Compound & Space group & Theory & Cell volume per atom [Å³/atom] \\
\hline
Al1 O6 Sc3 & R3 & TPSS & 11 \\
Au1 Pt1 & R-3m & PET-OMat-S (machine-learned potential) & 17 \\